Calculated properties

Q: What does r2SCAN+rVV10 on rescaled r2SCAN geometries give for H at a vacancy trap on the N sublattice of orthorhombic MoN (Pnma, orthorhombic) (H coordinated by 6 Mo) (remark: not checked against measurements)?
A: The binding energy of interstitial hydrogen to the vacancy excluding ZPE (positive for attraction) is 2.21 eV and the vacancy trap binding energy for the hydrogen interstitial (attraction positive, r2SCAN ZPVE included) is 2.34 eV.

Task: estimate the PBEsol on rescaled r2SCAN geometries result for the I–vacancy complex in cubic Rh (Fm3̄m, cubic) (I coordination: 12 Rh, incl. E_f(vacancy), I source: HI, H₂ released) (remark: not checked against measurements).
Answer: solution energy without ZPE correction 2.26 eV and solution energy with zero-point vibrational energy (ZPVE) evaluated at the r2SCAN level 2.27 eV